orthorhombic WTiN₂ (Pmm2) | rSCAN | formation energy: -1.23 eV/atom
trigonal Cd₂PbS₂Se (P3m1) | DFT-LDA | formation energy: -0.52 eV/atom
NaInRe2O8 (I-4) | GGA-PBEsol | formation energy: -1.65 eV/atom
Ca2BiNbO6 (Pmm2) | revTPSS (remark: doubtful: it includes the strain energy of another functional's geometry) | formation energy: -2.27 eV/atom
Mg2PbSi (P63/mmc) | MACE-MPA-0 (machine-learned potential) | formation energy: 0.37 eV/atom
orthorhombic VZrSi₂ (Pmmm) | MACE-MPA-0 (machine-learned potential) | formation energy: -0.37 eV/atom
trigonal Al₃Ga₃As₅P (P3m1) | GGA-PBE | formation energy: -0.42 eV/atom
D022 niobium trialuminide | PET-MAD-S 1.6 (machine-learned potential) | formation energy: -0.47 eV/atom
monoclinic Ti₂NiCoPd₂Si₂ (Pm) | GGA-PBE | formation energy: -0.41 eV/atom
trigonal Al₂YN₃ (P3̄m1) | PET-OMat-S (machine-learned potential) | formation energy: -1.21 eV/atom
monoclinic Ni₃Pt (P2/m) | optB88-vdW (remark: doubtful: it includes the strain energy of another functional's geometry) | formation energy: 0.05 eV/atom
Mn2NCl (P-4m2) | MACE-MPA-0 (machine-learned potential) | formation energy: -0.29 eV/atom
monoclinic ordered PbS₀.₃₇₅Se₀.₆₂₅ (P2/m) | GGA-PBEsol | formation energy: -0.54 eV/atom
monoclinic NiVGeSi (Pm) | GGA-PBEsol | formation energy: -0.27 eV/atom
rhombohedral ordered ZnSe₀.₄Te₀.₆ (R3m) | GGA-PBE | formation energy: -0.62 eV/atom
tetragonal TlAg₂Se₂ (I4/mmm) | r²SCAN | formation energy: -0.19 eV/atom
tetragonal tantalum arsenide (TaAs) (I4₁md) | SCAN (remark: doubtful: it includes the strain energy of another functional's geometry) | formation energy: -0.58 eV/atom
LiGaO2 (P41212) | SevenNet-0+D3(BJ) (machine-learned potential) | formation energy: -2.10 eV/atom
IrNi3Si4 (Pm) | r²SCAN (remark: doubtful: it includes the strain energy of another functional's geometry) | formation energy: -0.54 eV/atom
monoclinic NbFe₄Li₃O₈ (C2/m) | PBE+U | formation energy: -2.07 eV/atom
RuCu2Al6 (P-3m1) | PET-OMat-S (machine-learned potential) | formation energy: -0.23 eV/atom
tetragonal ordered Ge₀.₇₅Si₀.₂₅ (P4̄m2) | SevenNet-0 (machine-learned potential) | formation energy: -0.01 eV/atom
orthorhombic InBPSb (Pmm2) | AM05 (remark: doubtful: it includes the strain energy of another functional's geometry) | formation energy: 0.19 eV/atom
cubic NbMgO₃ (Pm3̄m) | r²SCAN (remark: doubtful: it includes the strain energy of another functional's geometry) | formation energy: -2.23 eV/atom
tetragonal AlSc₂YN₄ (I4/mmm) | LAK (remark: doubtful: it includes the strain energy of another functional's geometry) | formation energy: -1.66 eV/atom
tetragonal CuAuSb (P4/nmm) | DFT-LDA (remark: doubtful: it includes the strain energy of another functional's geometry) | formation energy: 0.05 eV/atom
ZrGeO4 (P21) | GGA-PBE | formation energy: -2.43 eV/atom
trigonal ordered Ge₀.₂₅Si₀.₇₅O₂ (P3m1) | r2SCAN+rVV10 | formation energy: -2.65 eV/atom
orthorhombic ordered In₀.₅Al₀.₅N (Pna2₁) | GGA-PBE | formation energy: -0.60 eV/atom
PbZnTe2 (P3m1) | r²SCAN (remark: doubtful: it includes the strain energy of another functional's geometry) | formation energy: -0.39 eV/atom
monoclinic Mn₂Ag₂Li₄O₇ (C2) | PBE+U | formation energy: -1.64 eV/atom
orthorhombic Pb₂Co₃Fe₃C₂ (Pmmm) | GGA-PBEsol | formation energy: 0.23 eV/atom